First-principles data

formula	space group	system	theory	result
Cs2MoOBr5	I4mm	S_O center, substitution level 1/4	PBEsol	computed max. energy gap near EF 0.407 eV; computed HOMO-LUMO gap 0.407 eV
ZnIn6GeN8	Pm	neutral Ge-on-In antisite (site 6 of 6), 32-atom cell, from the pure elements	r²SCAN+D3(BJ)-ATM	formation enthalpy 0.09 eV
Y2RuPt3Ga4	P-4m2	neutral Va_Ru center, 40-atom supercell	HSE06	near-Fermi-level density of states (DOS, window half-width ≈ 0.4 eV) 0.393 states/eV per atom
(110)-oriented MgPtIn surface	F-43m	8.9 Å thick	r²SCAN+SOC	electron work function 4.07 eV